crystal  system  method  remark  result
amorphous indium gallium zinc oxide with an atomic ratio of In:Ga:Zn = 1:3:2  Ga atom (bonded to 4 O; 3.55 Å from the defect) (the lower in coupling of 2 such) at interstitial H (charge +1; as a hydroxyl; nearest metals Zn at 2.4 Å, In at 2.5 Å, Zn at 2.6 Å, Ga at 2.8 Å and Zn at 3.5 Å)  HSE06 on r2SCAN geometries  such values missed their lab check; a learned potential made the glass; the sign means little, as η is near 1  quadrupole coupling C_Q of ⁷¹Ga 5.8 MHz
amorphous In-Ga-Zn oxide (In:Ga:Zn = 1:4:1)  Ga atom (bonded to 4 O and 1 H; to 4 O without the defect; 1.75 Å from the defect) at interstitial H (charge -1; as H on metal; nearest metals Ga at 1.7 Å, Ga at 1.8 Å, Ga at 2.7 Å, Ga at 2.9 Å and Zn at 3.2 Å)  HSE06 on r2SCAN geometries  such values missed their lab check; a learned potential made the glass; usually not the lowest form at this charge  quadrupole coupling C_Q of ⁷¹Ga 9.9 MHz
amorphous In-Ga oxide (In:Ga = 1:5)  Ga atom (bonded to 5 O; 3.53 Å from the defect) at an O vacancy (charge 0; the missing O was bonded to 1 In and 2 Ga; nearest metals In at 1.8 Å, Ga at 1.8 Å, Ga at 3.0 Å, Ga at 3.1 Å and Ga at 3.5 Å)  r2SCAN  such values missed their lab check; a learned potential made the glass  quadrupole coupling C_Q of ⁷¹Ga 10.2 MHz; field-gradient asymmetry η 0.54
indium gallium oxide (amorphous, 2 In per 1 Ga)  Ga atom (bonded to 4 O; to 5 O without the defect; 3.93 Å from the defect) at interstitial H (charge -1; as a hydroxyl; nearest metals Ga at 2.4 Å, In at 2.5 Å, In at 2.6 Å, In at 2.6 Å and In at 2.9 Å)  HSE06 on r2SCAN geometries  such values missed their lab check; a learned potential made the glass; it may ionize in a larger cell; metals trap two of the electrons, and in HSE06 such forms are almost never as stable as charge +1  quadrupole coupling C_Q of ⁷¹Ga -23.9 MHz
indium gallium oxide (amorphous, 1 In per 1 Ga)  Ga atom (bonded to 4 O; 2.93 Å from the defect) at an O vacancy (charge +2; the missing O was bonded to 1 In and 2 Ga; nearest metals Ga at 1.8 Å, In at 1.9 Å, Ga at 2.9 Å, Ga at 3.2 Å and In at 3.7 Å)  HSE06 on r2SCAN geometries  such values missed their lab check; a learned potential made the glass  quadrupole coupling C_Q of ⁷¹Ga -14.0 MHz
indium gallium oxide (amorphous, 1 In per 2 Ga)  Ga atom (bonded to 4 O at 1.80 to 1.89 Å), quenched structure 4, no defects  LAK on r2SCAN geometries  such values missed their lab check; a learned potential made the glass; the sign means little, as η is near 1  quadrupole coupling C_Q of ⁷¹Ga 18.9 MHz
amorphous indium gallium zinc oxide with an atomic ratio of In:Ga:Zn = 1:2:1  Ga atom (bonded to 5 O; 3.12 Å from the defect) at interstitial H (charge +1; as a hydroxyl; nearest metals Ga at 2.5 Å, In at 2.7 Å, In at 3.0 Å, Zn at 3.0 Å and Ga at 3.1 Å)  LAK on r2SCAN geometries  such values missed their lab check; a learned potential made the glass  quadrupole coupling C_Q of ⁷¹Ga -11.1 MHz
amorphous indium gallium zinc oxide with an atomic ratio of In:Ga:Zn = 3:2:1  Ga atom (bonded to 4 O; 3.95 Å from the defect) at an O vacancy (charge +2; the missing O was bonded to 1 In, 1 Ga and 2 Zn; nearest metals In at 2.2 Å, Zn at 2.3 Å, Ga at 2.5 Å, Zn at 2.6 Å and In at 3.6 Å)  LAK on r2SCAN geometries  such values missed their lab check; a learned potential made the glass; includes a lasting rearrangement of the glass  quadrupole coupling C_Q of ⁷¹Ga 12.6 MHz
gallium zinc oxide (amorphous, 2 Ga per 1 Zn)  Ga atom (bonded to 4 O; 2.80 Å from the defect) at an O vacancy holding two H (charge 0; as two H on metals; the missing O was bonded to 2 Ga and 1 Zn; nearest metals Ga at 2.0 Å, Zn at 2.0 Å, Ga at 2.3 Å, Ga at 3.2 Å and Ga at 3.2 Å)  HSE06 on r2SCAN geometries  such values missed their lab check; a learned potential made the glass  quadrupole coupling C_Q of ⁷¹Ga -20.1 MHz
gallium zinc oxide (amorphous, 1 Ga per 2 Zn)  Ga atom (bonded to 6 O; 3.99 Å from the defect) at an O vacancy holding one H (charge +1; as H on metal; the missing O was bonded to 2 Ga and 1 Zn; nearest metals Zn at 1.9 Å, Ga at 2.0 Å, Ga at 2.4 Å, Zn at 3.2 Å and Ga at 3.3 Å)  LAK on r2SCAN geometries  such values missed their lab check; a learned potential made the glass  quadrupole coupling C_Q of ⁷¹Ga -19.7 MHz
indium gallium oxide (amorphous, 3 In per 1 Ga)  Ga atom (bonded to 4 O at 1.81 to 1.88 Å), quenched structure 5, no defects  LAK on r2SCAN geometries  such values missed their lab check; a learned potential made the glass  quadrupole coupling C_Q of ⁷¹Ga 13.9 MHz
gallium zinc oxide (amorphous, 1 Ga per 5 Zn)  Ga atom (bonded to 4 O; 2.89 Å from the defect) at an O vacancy holding one H (charge +1; as H on metal; the missing O was bonded to 1 Ga and 2 Zn; nearest metals Zn at 1.7 Å, Zn at 1.8 Å, Ga at 2.9 Å, Zn at 3.0 Å and Zn at 3.5 Å)  HSE06 on r2SCAN geometries  such values missed their lab check; a learned potential made the glass  quadrupole coupling C_Q of ⁷¹Ga -14.2 MHz
amorphous Ga-Zn oxide (Ga:Zn = 5:1)  Ga atom (bonded to 4 O; to 5 O without the defect; 3.02 Å from the defect) at interstitial H (charge -1; as H on metal; nearest metals Ga at 1.6 Å, Ga at 1.6 Å, Ga at 2.9 Å, Ga at 3.0 Å and Ga at 3.3 Å)  r2SCAN  such values missed their lab check; a learned potential made the glass; usually not the lowest form at this charge  quadrupole coupling C_Q of ⁷¹Ga -14.2 MHz; field-gradient asymmetry η 0.59
glassy Ga$_{2}$O$_{3}$  Ga atom (bonded to 5 O at 1.83 to 2.01 Å), quenched structure 5, no defects  LAK on r2SCAN geometries  such values missed their lab check; a learned potential made the glass  quadrupole coupling C_Q of ⁷¹Ga -8.4 MHz
amorphous indium gallium zinc oxide with an atomic ratio of In:Ga:Zn = 2:1:2  Ga atom (bonded to 5 O at 1.83 to 2.16 Å), quenched structure 7, no defects  r2SCAN with semicore states  such values missed their lab check; a learned potential made the glass  quadrupole coupling C_Q of ⁷¹Ga 22.5 MHz
amorphous indium gallium zinc oxide with an atomic ratio of In:Ga:Zn = 2:3:1  Ga atom (bonded to 5 O at 1.85 to 2.06 Å), quenched structure 5, no defects  LAK on r2SCAN geometries  such values missed their lab check; a learned potential made the glass  quadrupole coupling C_Q of ⁷¹Ga -14.3 MHz